O3-NaScO₂, holes
functional: HSE06 with spin–orbit coupling
Seebeck coefficient at 300 K and a carrier concentration of 1e+18 cm⁻³: 689 uV/K
Seebeck coefficient at 300 K and a carrier concentration of 1e+19 cm⁻³: 492 uV/K
Seebeck coefficient at 300 K and a carrier concentration of 1e+20 cm⁻³: 305 uV/K
Seebeck coefficient at 300 K and a carrier concentration of 1e+21 cm⁻³: 148 uV/K

Sr₄ZrTi₃O₁₂ [Pmmm, No. 47], electrons in the conduction band
functional: HSE06 with spin–orbit coupling
Seebeck coefficient at 300 K and a carrier concentration of 1e+18 cm⁻³: -594 uV/K
Seebeck coefficient at 300 K and a carrier concentration of 1e+19 cm⁻³: -397 uV/K
Seebeck coefficient at 300 K and a carrier concentration of 1e+20 cm⁻³: -209 uV/K
Seebeck coefficient at 300 K and a carrier concentration of 1e+21 cm⁻³: -71 uV/K